We ran r2SCAN+rVV10 on the reaction Hf(NMe2)4 → C8H23HfN4* + H* (by C-H scission; Hf(NMe2)4 = tetrakis(dimethylamido)hafnium) at a full inhibitor layer of pinacolborane (bound by HBpin → BC6H12O2* + ½ H2; 2.7 per nm²) on clean W(110) surface (1.48 nm² surface unit cell) and found that its atoms-in-molecules (AIM) charge of the reacting W atom at the transition state is 0.08 e, its atoms-in-molecules (AIM) charge of the reacting C atom at the transition state is 0.47 e and its atoms-in-molecules (AIM) charge of the reacting H atom at the transition state is -0.31 e.